r2SCAN+rVV10 gives a free-standing (101) film of 6 cation layers cut from polar orthorhombic (Pca21) HfO2 (polar axis c, 1×2 cell, with 1 × (O²⁻ added on the positive face and O²⁻ taken off on the negative face) per 73 Å² cell) (remark: not checked against measurements; the bare film is only metastable) a ΔE per added surface charge pair vs. the bare slab (ΔE < 0 is favorable) of -1.864 eV and an ionization energy shift with respect to the bare film (referenced to the bulk band edge, average of both faces) of 0.15 eV.
harmonic transition-state theory on optB88-vdW//rev-vdW-DF2 gives the reaction Mo(CH2CHCH2)Cp(CO)2* → Mo(cyclo[CCHCHCHCH])(CH2CHCH2)(CO)2* + H* on Mo(110) precovered with 9.1 CO per nm² (1.75 nm² cell) (remark: the same calculation in rev-vdW-DF2 missed its lab check on clean surfaces' barriers; the barrier may be far too high, as the path may not begin at the reactant's lowest pose; any barrier to entering the layer is left out; may be too fast, as any rise to the separated fragments isn't counted) a log10(reaction probability per collision from the gas) at 300 °C, site blocking by the layer ignored of -4.1.
HSE06 + one-dimensional multiphonon theory gives S on Si's site next to Te on Si's site in diamond cubic Si (Fd-3m) (net spin 1 μB at charge +1 and 0 μB at charge 0) (remark: depends on the cell's size; from an extrapolated curve; other routes probably dominate; such values missed their lab check badly, and real capture can be far faster) a σ_n (direct multiphonon, 300 K, q = +1) of 7.8e-15 cm², a σ_n (direct multiphonon, 150 K, q = +1) of 6.9e-15 cm², a σ_n (direct multiphonon, 450 K, q = +1) of 9.3e-15 cm², a C_n (300 K, direct multiphonon capture, defect charge q = +1 before capture) of 1.6e-07 cm³/s and an E_σ for electron capture near 300 K, initial charge state q = +1 of 0.01 eV.
HSE06 hybrid DFT predicts that Al-site vanadium in 2H-AlN (charge 0, spin 1, about C3v symmetry, nucleus: V with 4 N at 1.96 to 2.01 Å, part of the defect and with the most spin) (remark: not checked against measurements) has a C_Q(⁵¹V) of -0.11 MHz.
PBEsol ΔSCF on r2SCAN+rVV10 geometries predicts that an O atom (in CO; bonded to C; one of 2 alike) of the adsorbed product of the step W(CO)5* → W(CO)4* + CO* (earlier: W(CO)6 dissociates at its bond to CO) on pristine copper (111) substrate (coverage 1.14 per nm²) (remark: its lab check passed, but had no case like this; the product may have lower forms) has a BE(O 1s) relative to the Fermi edge with single-line experimental calibration of 531.43 eV.
r2SCAN molecular dynamics predicts that the recoil ejection of HF from the surface of amorphous SiO₂ bearing free OH, reconstructed and then loaded with 5.5 HF per square nanometre (kick along the outward normal to the group HF as a whole, which has no covalent bonds to the surface and whose F lies 2.78 Å below the highest atom, 1.45 nm² cell at 0 K, one trajectory after a recoil of 1.144 eV) (remark: may be off, as the trajectory didn't conserve energy well; a learned potential made the glass) has a maximum magnitude of the restoring force acting on the outgoing HF of 0.34 eV/Å, an increase in HF height at maximum force F_max of 0.440 Å, a polar ejection angle θ of HF at the moment of escape of 46 degrees, an E_∥ of HF as it clears the surface of 0.17 eV, an internal kinetic energy E_kin,int of HF on clearing the surface of 0.00 eV and a substrate kinetic energy as HF escapes from the surface of 0.20 eV.
harmonic transition-state theory on RPBE//rev-vdW-DF2 predicts that the reaction CHCHCCH(O)CH2CH2CCH* → CHCHCCH(O)CH2CH2CC* + H* on Rh(100) has a base-10 logarithm of the forward reaction rate constant in s⁻¹ at 200 °C of 7.0, a base-10 logarithm of the forward reaction rate constant in s⁻¹ at 300 °C of 8.2, a base-10 logarithm of the forward reaction rate constant in s⁻¹ at 400 °C of 9.0 and a log10 of the reverse reaction rate per site in s⁻¹ at unit coverages and 300 °C of 6.5.
r2SCAN molecular dynamics gives one impact of a neutral 5 eV O atom on monolayer of MoS2 (incident along the normal, aimed at a point 0.1 Å from the highest Mo atom, on a line that passes 1.77 Å from S at the top and 1.80 Å from S at the top, slab at 0 K, depths below the host's highest atom, negative above it) (remark: one trajectory, not a mean) a depth of the projectile at t = 73.6 fs of -0.53 Å, a depth of the projectile at t = 94.7 fs of -0.80 Å, a depth of the projectile at t = 220 fs of -1.56 Å, a depth of the projectile at t = 303 fs of -1.16 Å, a depth of the projectile at t = 410.3 fs of -1.98 Å and a depth of the projectile at t = 564.8 fs of -1.73 Å.
ωB97M-V//r2SCAN+rVV10 predicts that the reaction MgCl2(NMe3)* + 2 H* (on O) → Mg vacancy holding 2 H + MgCl2(NMe3)(g) at a top Mg atom (originally bonded to 5 O) on bare (100) facet of MgO (1.41 nm² cell) (remark: not checked against measurements; a state may be metastable) has an energy cost of releasing the etch product from the surface into the gas phase of 2.78 eV.
binary-encounter-Bethe (BEB) theory on G0W0 levels//ωB97X-D3(BJ) gives gaseous Cr(CO)5(NH3) (name: amminepentacarbonylchromium) (remark: not checked against measurements) a maximum total electron-impact ionization cross section of 23.3 Å² and an E(σ_max) for electron-impact ionization of 90 eV.
r2SCAN molecular dynamics predicts that one impact of a neutral 75 eV Ar atom on pristine ruthenium (0001) surface (incident along the normal, aimed at a point 0.1 Å from the middle of the widest gap between the top atoms, on a line that passes 1.46 Å from Ru at the top and 1.58 Å from Ru at the top, slab at 0 K, depths below the host's highest atom, negative above it) (remark: one trajectory, not a mean) has a projectile's kinetic energy 0.7 fs into the simulation of 75.04 eV, a projectile's kinetic energy 4.1 fs into the simulation of 74.96 eV, a projectile's kinetic energy 7.5 fs into the simulation of 74.61 eV, a projectile's kinetic energy 10.9 fs into the simulation of 73.17 eV, a projectile's kinetic energy 14.4 fs into the simulation of 68.13 eV and a projectile's kinetic energy 18.2 fs into the simulation of 53.58 eV.
LAK on r2SCAN geometries predicts that an In atom (with a share of the trapped electrons; neighbours O at 2.10, 2.15 and 2.21 Å; nearest metal In at 3.07 Å; 2.59 Å from the defect) at interstitial H (charge -1; as a hydroxyl; nearest metals In at 2.6 Å, In at 2.6 Å, In at 2.9 Å, In at 3.2 Å and In at 3.5 Å) in amorphous In-Ga oxide (In:Ga = 3:1) (remark: such values missed their lab check, which had only other elements; a learned potential made the glass; metals trap two of the electrons, and in HSE06 such forms are almost never as stable as charge +1; the sign means little, as η is near 1) has a ¹¹⁵In quadrupolar coupling constant C_Q of -251 MHz and a quadrupolar asymmetry parameter η_Q of 0.87.